Computed values

At the DFT-r2SCAN level, hexagonal Cr4NiGaC2 (P-6m2) (-0.75% strain applied along the [11-20] axis) shows a mean transverse strain of 0.191 %. According to rev-vdW-DF2, Au2CuAlTe4 (P1) (remark: doubtful: it includes the strain energy of another functional's geometry) has an energy of formation of -0.1 eV/atom. At the DFT-PBEsol level, CaCu6Ge2 (P4/mmm) (remark: without LO-TO splitting) shows a top optical phonon of 260 cm-1. At the DFT-PBEsol level, NiO (R-3m) (+1.5% uniaxial strain along [1-100]) (remark: doubtful) shows a hole mass (harmonic mean over directions) of 0.886 m_e. As measured, unstrained NiO (rocksalt, Fm-3m) has a hole mass of 6 m_e. According to DFT (LDA), monoclinic SrZrFe4Ge4 (C2/m) has a net moment of 0.7 μB/atom. According to TASK, Mg7S5Se2 (R-3m) (-2.4% biaxial strain in the (0001) plane) has a calculated band gap of 3.9 eV. At the DFT-r2SCAN level, tetragonal IrPt5Cu4 (P4/mmm) shows an elastic constant C33 of 259.0 GPa, an elastic constant C44 of 97.45 GPa, a Poisson's ratio (Hill average) of 0.350, a longitudinal speed of sound in a polycrystal of 4.402 km/s, a transverse speed of sound in a polycrystal of 2.115 km/s and an elastic Debye temperature of 295.6 K. At the rVV10 level, orthorhombic PbH3BrClF (Pnma) (under 4 GPa pressure) shows a hole mass (harmonic mean over directions) of 0.921 m_e. At the DFT (LDA) level, hexagonal K2Cu (P6/mmm) shows a volume of 31 Å³/atom. According to DFT-HSE06, rhombohedral In4AlNSb4 (R3m) has a calculated band gap of 0.0 eV. According to GW (G0W0@r2SCAN), monoclinic Se2I (C2/m) has a calculated band gap of 0.9 eV. According to DFT-PBEsol, Nb2V2Pt (Pm) (Pm order with 55% unlike pairs) has a density of states within about 0.4 eV of the Fermi level of 1.122 states/eV per atom and an energy relative to the P2/m order of 9.478 meV/atom. According to PET-OMat-S (machine-learned potential), tetragonal Co3Pb2Al (I4/mmm) has an energy of formation of 0.3 eV/atom. At the r2SCAN+rVV10 level, Li2Ni3As (R-3m) shows a density of states within about 0.2 eV of the Fermi level of 0.485 states/eV per atom. According to DFT-HSE06, tetragonal Ba2CaRuSe6 (I4/m) (+1.2% biaxial strain parallel to (001)) has a net moment of 0.0 μB/atom. At the OFR2 level, monoclinic TiTaV2C4 (C2/m) (at the lattice parameters of HfTaV2C4) shows a density of states within about 0.2 eV of the Fermi level of 0.498 states/eV per atom.